Simulation summary

hexagonal molybdenum phosphide (MoP) (space group P-6m2), vacancy-mediated sodium diffusion, substitutional on the Mo site, paired with V_Mo
functional: r²SCAN
remark: a structure wasn't relaxed in its final electronic state
Bader charge of Na (at the transition state): 0.79 e
magnetic moment of Na (at the transition state): 0 μB
relaxation volume (at the transition state): 11.2 Å³
shortest Na-P distance (at the transition state): 2.53 Å
shortest Na-Mo distance (at the transition state): 3.14 Å

hexagonal silicon carbide (SiC) (space group P63mc), Na_i at the (0001) double Shockley stacking fault (2SSF) of type (6,2), polytype 4H, Zhdanov numbers along the outward normal of the Si face, net charge +1
functional: r2SCAN (VASP)
Bader charge of Na (on the lowest site near the fault's middle): 0.7 e
shortest Na-C distance (on the lowest site near the fault's middle): 1.986 Å

Ti2CN (space group I41/amd), Na migration by the vacancy mechanism, an ordered alloy, on Ti's site, paired with a vacancy of Ti
functional: r²SCAN
Bader charge of Na (in the lowest state): 0.80 e
magnetic moment of Na (in the lowest state): 0 μB
relaxation volume (in the lowest state): 1.6 Å³
shortest Na-N distance (in the lowest state): 2.21 Å
shortest Na-C distance (in the lowest state): 2.24 Å